formula	space group	functional	remark	total magnetic moment per atom [Bohr magnetons per atom]
K2HfReO6	R-3m	r²SCAN+rVV10	the magnetic order is undecided	0.10
SrLaTi2O5N	Pc	HSEsol	-	0.00